Computed values

TiN
functional: DFT-PBEsol
remark: not checked against measurements
ρλ at constant λ: 5.95 ×10⁻¹⁶ Ω m²

rutile TiO2 with 1 Zr for Ti in 8 formula units, (110) film clamped to the lattice of SnO2, space group Cm
functional: r2SCAN+rVV10
remark: not checked against measurements; functionals give different space groups; for one orientation of the dopants
effective coordination number of Zr: 6
maximum displacement of zirconium atoms from their ideal sites: 0.07 Å
maximum displacement of oxygen atoms from their ideal sites: 0.21 Å

sinoite (Si2N2O), aluminum substitutional on silicon, global-minimum configuration found for each charge state
functional: DFT-HSE06
remark: the supercell may bias an open shell's anisotropy; not checked against measurements
dE_f/dε for biaxial strain in the (001) plane, tension positive, q = 0: -91 meV/%
strain derivative of the defect formation energy under uniaxial tension along [100], charge state 0: -47 meV/%

HfO2/SiO2 (IL)/Si(001), Si atom (bonded to 1 H at 1.53 Å, 1 O at 1.70 Å and 3 Si at 2.43 to 2.53 Å; bonded to the added H; 0.2 Å into the Si from the Si/SiO2 interface at the channel's upper face) at interstitial H (charge -1; 0.9 Å into the amorphous SiO2 from the Si/SiO2 interface at the channel's upper face) in a stack
functional: DFT-HSE06
remark: one small model of the interface
ground-state intrinsic atomic orbital (IAO) charge on the silicon atom: 0.56 e

amorphous 3:1:2 indium-gallium-zinc oxide, O atom (bonded to 1 In, 1 Ga and 2 Zn at 1.97 to 2.24 Å), quenched sample no. 5, free of defects
functional: LAK on r2SCAN geometries
remark: such values missed their lab check; a learned potential made the glass
C_Q (e²qQ/h) of ¹⁷O: 2.81 MHz

a-Si3N4 with an areal density of 4.3 per nm² for NH2 and 4.3 per nm² for NH, reaction NH2* + OctSH → C8H17S* + NH3 (OctSH = 1-octanethiol), 2.33 nm² of surface per supercell
functional: ωB97M-V//r2SCAN+rVV10
remark: not checked against measurements; its edge-sharing tetrahedra may be unusually reactive; one patch of a glass that a learned potential made; the slab has a lower form
energy change of reaction from isolated reactants to adsorbed products: -1.02 eV
reaction energy between isolated reactants and isolated products: -0.49 eV
ΔE_des (gaseous product): 0.53 eV

the reaction WO2Cl2* + BH2* → WO2Cl* + BH2Cl* on W(110)
functional: harmonic transition-state theory on RPBE//rev-vdW-DF2
remark: an earlier saddle may be higher
300 °C reverse rate constant per site at unit coverages, log10(k/s⁻¹): 7.9

α-quartz SiO2, pair made of a gallium substitutional on silicon and a carbon substitutional on oxygen, charge -1, spin 1, about C1 symmetry, nucleus: C with 1 Si at 1.77 Å and 1 Ga at 1.89 Å, part of the defect and with the most spin
functional: DFT-HSE06
smallest-magnitude principal value of the ¹³C hyperfine tensor: 30.6 MHz
intermediate-magnitude principal value of the ¹³C hyperfine tensor: 137 MHz
A(¹³C) principal value (largest in magnitude): 142 MHz
core spin-polarisation contribution to the ¹³C Fermi contact term: -81.0 MHz

freestanding (-101)-oriented monoclinic HfO2 (P21/c) thin film with a thickness of 8 cation layers, 3 H2O(ads) per side per cell, cell area 35 Å²
functional: r2SCAN+rVV10
remark: not checked against measurements; sensitive to the arrangement of H
ECoN in cation layer 1 (numbered from the side with the higher vacuum level): 6.8
ECoN in cation layer 2 (numbered from the side with the higher vacuum level): 6.7
ECoN in cation layer 3 (numbered from the side with the higher vacuum level): 6.8
ECoN in cation layer 4 (numbered from the side with the higher vacuum level): 6.7
ECoN in cation layer 5 (numbered from the side with the higher vacuum level): 6.7
ECoN in cation layer 6 (numbered from the side with the higher vacuum level): 6.7

monoclinic ZrO2, arsenic substitutional on zirconium, charge +1, atom: O with 3 Zr at 2.05 to 2.11 Å, 3.0 Å from the defect
functional: r2SCAN ΔSCF
remark: such values missed their lab check
ΔE_B(O 1s) relative to the same site in the perfect lattice: -0.50 eV
O 1s XPS chemical shift vs. the mean of all oxygen sites in the defect-free crystal: -0.28 eV
O 1s initial-state CLS vs. the equivalent site in defect-free bulk: -0.54 eV
screening contribution to the O 1s binding-energy shift with respect to the corresponding site in the pristine crystal: 0.04 eV

Ru(0001), with a full layer of H in fcc hollows, C atom (in C6H16N, which has no bond to the surface; bonded to 2 H, N and C; one of 3 alike) of reacted NEt3 (turned into C6H16N (with H from the slab, with no bond to the surface)), coverage 0.99 per nm²
functional: r2SCAN ΔSCF on r2SCAN+rVV10 geometries
remark: its lab check passed, but had no case like this; other products may be lower; the hole is probably overscreened in this small cell; a charge-transfer final state, so the main line may lie higher
C 1s core-level binding energy (CLBE, Fermi-level reference, aligned to one measured peak): 287.79 eV

gaseous OsOCl3, name: trichlorooxoosmium
functional: PBE0-D3(BJ)//ωB97X-D3(BJ)
remark: not checked against measurements
VIE: 9.38 eV
adiabatic IP: 9.14 eV
vertical electron affinity EA_v: 2.87 eV
adiabatic EA: 3.16 eV
VDE (anion): 3.31 eV

Gd-doped wurtzite Al0.83Sc0.17N with Gd on 8.33% of cation sites, fully relaxed, single Al36Sc8Gd4N48 SQS
functional: r2SCAN+rVV10
mean Z* of N normal to the c axis: -2.72 e
mean Z*_∥(N), parallel to c: -2.88 e

CH2CO* dissociation to CHCO* + H* at the (111) surface of rhodium
functional: rev-vdW-DF2
remark: this method missed its lab check
barrier height from the adsorbed reactant to the transition state: 0.50 eV
E_a,app (from the gas-phase reactant): -1.28 eV

Langmuir–Hinshelwood step cyclo[CCCHCHCHCH](a) + O(a) → cyclo[CCCCHCHCH](a) + OH(a) over Ir(211)
functional: harmonic transition-state theory on r2SCAN+rVV10//rev-vdW-DF2
remark: the same calculation in rev-vdW-DF2 missed its lab check on barriers; the barrier may be too low, as DFT didn't follow the whole path
log10 of the forward rate constant in site⁻¹ s⁻¹ at 200 °C and unit coverages: -6.1
log10 of the forward rate constant in site⁻¹ s⁻¹ at 300 °C and unit coverages: -2.7
log10 of the forward rate constant in site⁻¹ s⁻¹ at 400 °C and unit coverages: -0.4
300 °C reverse rate constant per site at unit coverages, log10(k/s⁻¹): -2.1

the gas-phase protolysis SiCl4 + (CH3)3CNH2 → SiCl3NHC(CH3)3 + HCl
functional: PBE0-D3(BJ)//ωB97X-D3(BJ)
remark: the same calculation in ωB97M-V missed its lab check on activation energies
enthalpic barrier at 298 K from infinitely separated reactants along the singlet reaction path: 44.4 kJ mol⁻¹